First-principles data

Within r2SCAN+D4, monoclinic MoO2I2 (space group C2/c) is found to have an energy of formation of -1.25 eV per atom.
Within r2SCAN, triclinic strontium zirconium oxide (Sr3ZrO5) (space group P1) is found to have an energy of formation of -3.27 eV per atom.
rhombohedral PtSi2As4 (space group R3) was studied in r2SCAN+rVV10, where its energy of formation equals -0.30 eV per atom.
cubic silver indium chromium selenide (AgInCr4Se8) (space group F-43m) was studied in r2SCAN, where its energy of formation equals -0.78 eV per atom.
Within r2SCAN, tetragonal calcium palladium oxide (Ca2Pd2O5) (space group P42/m) is found to have an energy of formation of -1.68 eV per atom.
tetragonal manganese chromium oxide (Mn6CrO7) (space group P-4m2) was studied in r2SCAN+U, where its energy of formation equals -1.94 eV per atom.
monoclinic calcium carbonate (space group P21) was studied in r2SCAN, where its energy of formation equals -2.41 eV per atom. Experiment gives CaCO3 (R-3c) a formation enthalpy of -1208 kJ/mol (298 K).
Within r2SCAN+rVV10, SO (space group P-1) is found to have an energy of formation of -0.79 eV per atom.
hexagonal neptunium palladium antimonide (NpPd2Sb) (space group P63/mmc) was studied in r2SCAN+rVV10, where its energy of formation equals -0.73 eV per atom.
NbOF (space group Pmmm) was studied in r2SCAN, where its energy of formation equals -2.72 eV per atom.
AgCo(SeO3)2 (space group P21/c) was studied in HSE06, where its energy of formation equals -0.77 eV per atom.
cubic Sr-Au compound SrAu (space group Pm-3m) was studied in r2SCAN+rVV10, where its energy of formation equals -0.73 eV per atom.
Within r2SCAN+U, CoHfO3 (space group P63cm) is found to have an energy of formation of -2.81 eV per atom.
triclinic Sb2TeO8 (space group P-1) (no spin) was studied in r2SCAN, where its energy of formation equals -1.13 eV per atom.
orthorhombic calcium ruthenium oxide (CaRu2O5) (space group Pnma) was studied in HSE06, where its energy of formation equals -1.52 eV per atom.
Within r2SCAN+rVV10, rhombohedral MgGeBi2 (space group R-3m) is found to have an energy of formation of -0.04 eV per atom.
Within r2SCAN+U, Cs6Fe9O16 (space group R32) is found to have an energy of formation of -1.73 eV per atom.
rhombohedral scandium iron gallium silicide (Sc2Fe9Ga4Si2) (space group R-3m) was studied in r2SCAN, where its energy of formation equals -0.33 eV per atom.
Within r2SCAN, TiCrSn4 (space group P6222) is found to have an energy of formation of -0.05 eV per atom.
hexagonal calcium tungsten indium arsenide (Ca3WInAs5) (space group P63/m) was studied in r2SCAN, where its energy of formation equals -0.61 eV per atom.
Within r2SCAN, monoclinic palladium hafnium oxide (PdHf2O5) (space group C2) is found to have an energy of formation of -2.94 eV per atom.
Within r2SCAN, triclinic barium calcium oxide (BaCa2O3) (space group P1) is found to have an energy of formation of -3.00 eV per atom.
orthorhombic barium palladium aluminum oxide (BaPdAl2O5) (space group Cmcm) was studied in HSE06, where its energy of formation equals -2.53 eV per atom.
trigonal strontium zirconium oxide (SrZr2O5) (space group P-3) was studied in r2SCAN, where its energy of formation equals -3.44 eV per atom.